Q: What does r2SCAN give for the (100) surface of Sr4Cu2O7 (space group P21/c)?
A: The surface energy is 0.66 J/m².

Task: estimate the r2SCAN result for a BaY₂MgO₅(001) slab (space group Pnma).
Answer: surface energy 1.36 J/m²

Task: estimate the PBE0 result for Sc₂MoO₆ (space group P4₂/mnm).
Answer: net moment 0.00 μB per atom

Task: estimate the r2SCAN result for NbV₂P (space group P4₂/n).
Answer: shear modulus 89 GPa and Young's modulus 234 GPa

Task: estimate the r2SCAN result for ErO(NO₃) (space group Aem2).
Answer: electronic permittivity by r2SCAN 2.98

Task: estimate the r2SCAN result for an Y₂AsBr₂(0001) slab (space group R-3m).
Answer: surface energy 0.02 J/m²

Task: estimate the time-dependent r2SCAN result for VOs (space group Pm-3m).
Answer: main peak of electron energy loss by TDDFT 27.4 eV

Q: What does r2SCAN give for Zr₁₅VO₃₂ (space group P1) (remark: the magnetic order is undecided)?
A: The net moment is 0.02 μB per atom.